DFT results

a-In-Zn-O (cation ratio In:Zn = 5:1), In atom (bonded to 4 O at 2.06 to 2.14 Å), pristine, quenched model 5 by LAK on r²SCAN geometries (remark: such values missed their lab check, which had only other elements; a learned potential made the glass) -> ¹¹⁵In NMR quadrupolar coupling parameter C_Q 347 MHz
amorphous In-Ga-Zn oxide (In:Ga:Zn = 2:3:1), In atom (bonded to 5 O at 2.01 to 2.58 Å), defect-free, quenched sample 8 by r²SCAN with semicore states (remark: such values missed their lab check, which had only other elements; a learned potential made the glass) -> ¹¹⁵In NMR quadrupolar coupling parameter C_Q -299 MHz
a-In-Ga-O (cation ratio In:Ga = 1:2), In atom (bonded to 5 O and 1 H; to 5 O without the defect; 1.94 Å from the defect) at an O vacancy holding one H (charge -1; as H on metal; the missing O was bonded to 2 Ga; nearest metals Ga at 1.4 Å, Ga at 1.7 Å, Ga at 2.6 Å, In at 2.9 Å and In at 3.5 Å) by LAK on r²SCAN geometries (remark: such values missed their lab check, which had only other elements; a learned potential made the glass; metals trap two of the electrons, and in HSE06 such forms are almost never as stable as charge +1) -> ¹¹⁵In NMR quadrupolar coupling parameter C_Q -206 MHz
In-Ga-Zn oxide (amorphous, 3:2:1 metal atomic ratio), In atom (bonded to 6 O at 2.04 to 2.31 Å), pristine, quenched model 4 by LAK on r²SCAN geometries (remark: such values missed their lab check, which had only other elements; a learned potential made the glass) -> ¹¹⁵In NMR quadrupolar coupling parameter C_Q 104 MHz
a-In-Ga-O (cation ratio In:Ga = 2:1), In atom (bonded to 6 O and 1 H; to 6 O without the defect; 1.94 Å from the defect) at interstitial H (charge -1; as H on metal; nearest metals In at 1.9 Å, In at 1.9 Å, Ga at 2.6 Å, In at 3.2 Å and Ga at 3.3 Å) by HSE06 on r²SCAN geometries (remark: such values missed their lab check, which had only other elements; a learned potential made the glass; usually not the lowest form at this charge; includes a lasting rearrangement of the glass) -> ¹¹⁵In NMR quadrupolar coupling parameter C_Q -130 MHz
a-In-Zn-O (cation ratio In:Zn = 2:1), In atom (bonded to 5 O; 3.12 Å from the defect) at interstitial H (charge -1; as a hydroxyl; nearest metals Zn at 2.4 Å, Zn at 2.5 Å, Zn at 2.5 Å, Zn at 2.6 Å and In at 3.0 Å) by LAK on r²SCAN geometries (remark: such values missed their lab check, which had only other elements; a learned potential made the glass; it may ionize in a larger cell; metals trap two of the electrons, and in HSE06 such forms are almost never as stable as charge +1) -> ¹¹⁵In NMR quadrupolar coupling parameter C_Q -302 MHz
amorphous In-Ga oxide (In:Ga = 1:1), In atom (bonded to 5 O; 3.99 Å from the defect) at an O vacancy holding two H (charge +2; as one H on metal and a hydroxyl; the missing O was bonded to 3 Ga; nearest metals Ga at 1.9 Å, Ga at 2.0 Å, Ga at 2.4 Å, In at 3.3 Å and Ga at 3.3 Å) by HSE06 on r²SCAN geometries (remark: such values missed their lab check, which had only other elements; a learned potential made the glass) -> ¹¹⁵In NMR quadrupolar coupling parameter C_Q -183 MHz